compound	space group	functional	ΔH$_{f}$ [eV/atom]
MgPbO$_{2}$	P4mm	rev-vdW-DF2	-1.85
MoVTi$_{2}$Se$_{8}$	P2/m	rev-vdW-DF2	-0.85